First-principles data

## Bi2Ba4Se [I4/mmm]
vdW-DF-cx results
remark: without LO-TO splitting
highest Γ-point phonon frequency: 222 cm^-1

## RhSrH6 [R-3m]
PBEsol results
remark: without LO-TO splitting
highest Γ-point phonon frequency: 1914 cm^-1

## CdCu4Hf [F-43m]
MACE-MPA-0 (machine-learned potential) results
remark: without LO-TO splitting
highest Γ-point phonon frequency: 279 cm^-1

## MoLiKO4 [I-4]
PET-OMAD-S (machine-learned potential) results
remark: without LO-TO splitting
highest Γ-point phonon frequency: 896 cm^-1

## CuMn4Ti5 [P4/mmm]
MACE-MPA-0 (machine-learned potential) results
remark: without LO-TO splitting
highest Γ-point phonon frequency: 267 cm^-1

## Au3YB2 [P6/mmm]
SevenNet-0 (machine-learned potential) results
remark: without LO-TO splitting
highest Γ-point phonon frequency: 443 cm^-1

## Sn6H12N3OP [R3m]
MACE-MPA-0+D3(BJ) (machine-learned potential) results
remark: without LO-TO splitting
highest Γ-point phonon frequency: 1862 cm^-1

## TaCa2ScO6 [Fm-3m]
MACE-MPA-0 (machine-learned potential) results
remark: without LO-TO splitting
highest Γ-point phonon frequency: 880 cm^-1